DFT results

compound  space group  system  method  remark  activation energy for vacancy-mediated diffusion at equilibrium, referenced to the most stable site [eV]
zirconium (Zr)  P6_3/mmc  K solute  RPBE on r2SCAN geometries  the same calculation in r2SCAN missed its lab check on differences between solutes  2.40
tantalum (Ta)  Im-3m  K solute  optB86b-vdW on r2SCAN geometries  the same calculation in r2SCAN missed its lab check on differences between solutes; may not be converged with the cell's size; this route is in doubt  2.96
Ti  P63/mmc  dissolved Hf  PBEsol on r2SCAN geometries  the same calculation in r2SCAN missed its lab check on differences between solutes; this route is in doubt  2.64
Cu  Fm-3m  dissolved K  DFT (r2SCAN)  this method missed its lab check on differences between solutes  1.24
gold (Au)  Fm-3m  Ir solute  RPBE on r2SCAN geometries  the same calculation in r2SCAN missed its lab check on differences between solutes  1.70
molybdenum (Mo)  Im-3m  La solute  optB86b-vdW on r2SCAN geometries  the same calculation in r2SCAN missed its lab check on differences between solutes  3.75
hafnium (Hf)  P6_3/mmc  Zr solute  RPBE on r2SCAN geometries  the same calculation in r2SCAN missed its lab check on differences between solutes  3.20
niobium (Nb)  Im-3m  Li solute  PBEsol on r2SCAN geometries  the same calculation in r2SCAN missed its lab check on differences between solutes  3.26
rhenium (Re)  P6_3/mmc  La solute  RPBE on r2SCAN geometries  the same calculation in r2SCAN missed its lab check on differences between solutes; may not be converged with the cell's size; this route is in doubt  3.71